Task: estimate the r²SCAN+rVV10 result for the reaction AsH2* → AsH* + H* (decomposition of an adsorbed fragment; the group's H moves to a surface P atom that is three or more bonds from its site) at two bonded surface atoms (In-AsH2 and P-H) on otherwise clean (110)-oriented InP surface (1.47 nm² supercell).
Answer: d_H-P (new bond, final state) 1.42 Å